DFT results

YScCuS2Te2O14 (P1, No. 1) by PBEsol (remark: doubtful: the cell and its end members may not have kept one structure) => energy of mixing ΔE_mix (reference states: Y2CuS2Te2O14 and Sc2CuS2Te2O14, both in space group P-1) 18.75 meV per atom